An O atom (bonded to 1 In and 2 Ga; 3.30 Å from the defect) at interstitial H (charge +1; as a hydroxyl; nearest metals Zn at 2.4 Å, Zn at 2.4 Å, Zn at 2.4 Å, Ga at 2.4 Å and In at 2.7 Å) in amorphous InGaZnO4 of low density (5.53 g/cm³) was studied in r2SCAN (remark: not checked against measurements; a learned potential made the glass; without the cell's charged background, about 0.2 eV higher per unit of positive charge; with the core hole its sign may differ), where its initial-state O 1s core-level binding energy shift relative to the O average in the defect-free film equals 0.10 eV and its O 1s binding energy shift in the initial-state approximation, relative to the same atom without the defect equals 0.03 eV.